{"formula": "FE ZrO2(111) (Pca2_1) between (111)-oriented platinum plates with no voltage across them", "case": "monodomain ferroelectric 6 cation layers thick, fcc Pt strained to be commensurate with it, sharp interfaces, zero of polarization at cubic fluorite", "xc": "r2SCAN+rVV10", "remark": "not checked against measurements", "out-of-plane electric field in the film (negative if it opposes the polarization) [MV/cm]": -0.6}
{"formula": "zero-bias junction of FE Hf0.5Zr0.5O2(001) (Pca2_1) with Hf-terminated HfN(111) on both sides", "case": "single-domain ordered-alloy slab with 8 cation planes, rock-salt-structured HfN strained to match it, abrupt contacts, P = 0 for cubic fluorite", "xc": "LDA on r2SCAN+rVV10 geometries", "remark": "not checked against measurements; the electrode is strained by up to 5.3%; the film became distorted at an interface", "out-of-plane electric field in the film (negative if it opposes the polarization) [MV/cm]": -1.5}
{"formula": "short-circuited metal-ferroelectric-metal capacitor of P4mm BaTiO3(001) with RuO2-terminated SrRuO3(001) as the metal", "case": "13 cation layers, BaO-terminated, cubic perovskite SrRuO3 strained to match the film, abrupt interfaces, single domain", "xc": "TASK on r2SCAN+rVV10 geometries", "remark": "not checked against measurements; sensitive to spin", "out-of-plane electric field in the film (negative if it opposes the polarization) [MV/cm]": -2.5}
{"formula": "(0001)-oriented wurtzite GaN between shorted (110)-oriented chromium electrodes", "case": "8 cation planes thick, bcc Cr strained to fit the film, single domain", "xc": "LDA on r2SCAN+rVV10 geometries", "remark": "not checked against measurements; an interface reacted; sensitive to spin; carriers spilled into the film in r2SCAN+rVV10, so barriers and fields reflect a pinned band edge, not the interface", "out-of-plane electric field in the film (negative if it opposes the polarization) [MV/cm]": 7.7}
{"formula": "(0001)-oriented wurtzite Al0.67Sc0.33N between shorted (110)-oriented molybdenum electrodes", "case": "8 cation planes thick, ordered alloy with zigzag chains of the rarer cation, bcc Mo strained to fit the film, abrupt single-domain model, with 2/3 N added for each outermost cation at its top interface, polarized away from the top interface", "xc": "TASK on r2SCAN+rVV10 geometries", "remark": "not checked against measurements; an electrode reconstructed", "out-of-plane electric field in the film (negative if it opposes the polarization) [MV/cm]": -2.8}
{"formula": "shorted MFM stack of VN(110)/o-Hf0.5Zr0.5O2(001) (Pca21)/VN(110)", "case": "8 cation planes thick, ordered alloy, rock-salt VN strained to fit the film, single domain, polarization counted from cubic fluorite", "xc": "LDA on r2SCAN+rVV10 geometries", "remark": "not checked against measurements; the electrode is strained by up to 6.4%; an electrode reconstructed; an interface reacted", "out-of-plane electric field in the film (negative if it opposes the polarization) [MV/cm]": -1.6}
{"formula": "shorted capacitor of monoclinic (P21/c) ZrO2 (001) between Ti-ended TiN(111) electrodes", "case": "8 cation planes thick, clamped to the polar phase's lattice, twofold axis a along the polar phase's long axis, rock-salt TiN strained to fit the film, abrupt single-domain model", "xc": "LDA on r2SCAN+rVV10 geometries", "remark": "not checked against measurements", "out-of-plane electric field in the film (magnitude) [MV/cm]": 0.0}
{"formula": "wurtzite-phase GaN (0001) layer between two grounded C-terminated TiC (111) contacts", "case": "8 cation layers thick, rock-salt TiC strained to match the film, single domain", "xc": "RPBE on r2SCAN+rVV10 geometries", "remark": "not checked against measurements; an interface reacted; a band edge is near the Fermi level in r2SCAN+rVV10, so carriers may spill into the film", "out-of-plane electric field in the film (negative if it opposes the polarization) [MV/cm]": 8.4}
{"formula": "(0001)-oriented wurtzite AlN between shorted (001)-oriented iridium electrodes", "case": "film thickness 8 cation planes, face-centered cubic iridium strained in-plane to match the film, atomically sharp interfaces, single-domain state", "xc": "r2SCAN+rVV10", "remark": "not checked against measurements", "out-of-plane electric field in the film (negative if it opposes the polarization) [MV/cm]": 3.2}
{"formula": "short-circuited metal-ferroelectric-metal capacitor of P4mm PbTiO3(001) with SrO-terminated SrRuO3(001) as the metal", "case": "9 cation planes thick, ending in TiO2, cubic perovskite SrRuO3 strained to fit the film, abrupt single-domain model, polarity named as it started", "xc": "PBEsol on r2SCAN+rVV10 geometries", "remark": "not checked against measurements; the film is so thin that its interfaces distort its middle; the film lost most of its polarization as it relaxed; sensitive to spin", "out-of-plane electric field in the film (negative if it opposes the polarization) [MV/cm]": -0.2}
{"formula": "shorted capacitor of wurtzite Al0.67Sc0.33N (0001) on Ti-ended TiN(111) and under Al(111)", "case": "8 cation planes thick, ordered alloy with zigzag chains of the rarer cation, rock-salt TiN and fcc Al strained to fit the film, abrupt single-domain model, polarized toward the top interface", "xc": "RPBE on r2SCAN+rVV10 geometries", "remark": "not checked against measurements; the bottom electrode is strained by up to 5.6%", "out-of-plane electric field in the film (negative if it opposes the polarization) [MV/cm]": 2.4}
{"formula": "wurtzite-phase AlN (0001) layer between two grounded Hf-terminated HfN (111) contacts", "case": "film: 8 cation layers, single domain, electrodes: cubic (B1) HfN strained to film, interfaces: abrupt", "xc": "TASK on r2SCAN+rVV10 geometries", "remark": "not checked against measurements", "out-of-plane electric field in the film (negative if it opposes the polarization) [MV/cm]": 9.9}